| Compound | Case | Theory | Remark | Result |
|---|---|---|---|---|
| wz-Al0.75Sc0.25N:Mg,Hf with 4.17% Mg and 4.17% Hf as percentages of all cation sites | fully relaxed, single Al32Sc12Hf2Mg2N48 SQS | r²SCAN+rVV10 | - | longitudinal sound speed along c at open circuit 8.60 km/s |
| Mo((CH3)3CNH2)(NH) adsorbed on Mo/N-terminated β-Mo2N(001) | - | RPBE//rev-vdW-DF2 | the same calculation in rev-vdW-DF2 missed its lab check | formation energy (against Mo(s), CH4(g), NH3(g) and H2(g)) 3.97 eV |
| amorphous InGaZnO4 generated with a cooling rate of 270 K/ps | O atom (bonded to 1 In and 3 Ga; to 1 In and 2 Ga without the defect; 2.65 Å from the defect) at an O vacancy (charge 0; the missing O was bonded to 1 Ga and 2 Zn; nearest metals Ga at 1.5 Å, Zn at 1.7 Å, Zn at 1.9 Å, Ga at 2.7 Å and Ga at 2.7 Å) | LAK on r²SCAN geometries | such values missed their lab check; a learned potential made the glass; includes a lasting rearrangement of the glass | quadrupole coupling C_Q of ¹⁷O 1.64 MHz |
| (W_MoV_Se) pair in suspended monolayer 2H-MoSe2 | - | r²SCAN+rVV10 | - | most stable charge with Fermi level in mid gap 0.00 e |
| H2S adsorbed at bare 4H-SiC (11-20) | coverage 0.93 per nm², reacted: split into SH (on Si) and H (on C), 1 S-H bond opened | HSE06-D3//r²SCAN+rVV10 | the same calculation in r2SCAN+rVV10 missed its lab check; other products may be lower | reactive adsorption energy from the gas (negative if exothermic) -3.22 eV |
| Si | As_i | r²SCAN with HSE06 band edges | a lower state may be missing | zero phonon line (electron capture at charge +1) 0.61 eV; relaxation energy (electron capture at charge +1) 0.17 eV; mean phonon energy (electron capture at charge +1) 29 meV; lower bound on the Huang Rhys factor (electron capture at charge +1) 5.8; classical barrier to nonradiative capture (electron capture at charge +1) 0.28 eV; emission width at 300 K (electron capture at charge +1) 0.23 eV |
| clean (10-10) facet of Ru | H2 adsorbed, 0.92 nm² supercell, gas pressure 10 Pa | transition-state theory on optB88-vdW//r²SCAN+rVV10 | not checked against measurements; its electronic state is in doubt; r2SCAN+rVV10's magnetism here may be an artefact; the adsorbed molecule has a nearly broken bond | log10 of the equilibrium fractional coverage by the intact molecule, ignoring reactions (250 °C) -4.8 |
| MgO | C_O, energetically preferred configuration in each charge state | DD-r²SCAN | not checked against measurements | relaxation volume (charge -2, Fermi level at the valence band top) 15.5 Å³; relaxation volume (charge -2, Fermi level at the conduction band bottom) -5.2 Å³; slope of the formation energy with tensile biaxial strain in the (001) plane (charge -2, Fermi level at the valence band top) -245 meV/%; slope of the formation energy with tensile strain under uniaxial stress along [110] (charge -2, Fermi level at the valence band top) -115 meV/% |